| compound | space group | theory | remark | band gap by PBE0 [eV] |
|---|---|---|---|---|
| scheelite-type NaNdMo₂O₈ | - | PBE0 | 4f levels left out | 5.62 |
| orthorhombic GeAs₄O₁₂ | Pbcn, #60 | PBE0 | - | 5.09 |
| hexagonal YGaO₃ | P6₃cm, #185 | PBE0 | - | 5.47 |
| tetragonal Zr₃GeO₈ | I4̄2m, #121 | PBE0 | - | 6.49 |